Computed values

Formula, Symmetry, Functional, ΔEf [eV atom⁻¹]
HfZrPd4Ga2, P-6m2, DFT-r2SCAN, -0.8